Computed values

r2SCAN predicts that a Mo-on-Ta substitution (site 1 of 2) in LuScTa2O8 (space group P2, monoclinic) (on 1 of 4 sublattice sites) has a calculated maximum gap around the Fermi energy of 2.391 eV and a calculated ε(lowest unoccupied) − ε(highest occupied) of 0.707 eV.